{"compound": "amorphous HfO2 with 6.7×10¹⁴ OH/cm²", "system": "reaction O-[C6H12BO2]* + HfCl4 → O-HfCl3* + [C6H12BO2]Cl at a full inhibitor layer of pinacolborane (bound by HBpin + H* → BC6H12O2* + H2; 3.3 per nm²), 1.19 nm² cell", "method": "rev-vdW-DF2//r²SCAN+rVV10", "remark": "not checked against measurements; a surface atom is drawn up, over an unknown barrier; an unconfirmed saddle; includes a rearrangement of the surface; one patch of a glass that a learned potential made; other bonds change too; the top may be a constrained point on the way into the layer", "TS energy relative to separated reactants [eV]": 1.18, "barrier height measured from the adsorbed state [eV]": 1.57}
{"compound": "bare (110) face of tungsten", "system": "reaction MoO2(acac)2 → C10H13MoO6* + H* (by C-H scission; MoO2(acac)2 = bis(acetylacetonato)dioxomolybdenum) at a full inhibitor layer of acetylacetone (enol) (bound by Hacac → C5H7O2* + ½ H2; 2.7 per nm²), less one molecule per cell,, 1.48 nm² cell", "method": "r²SCAN+rVV10", "remark": "not checked against measurements", "TS energy relative to separated reactants [eV]": -4.38, "barrier height measured from the adsorbed state [eV]": 0.44, "TS energy on the inhibited surface relative to that on the uninhibited surface, each at its best site [eV]": 1.93, "energy of the adsorbed products relative to the separated reactants [eV]": -5.00}